Calculated properties

Mg4HfAg5 in P4/mmm / DFT-PBEsol / E_f -0.19 eV per atom
YPd2Bi in #221 / SevenNet-0 (machine-learned potential) / E_f -0.62 eV per atom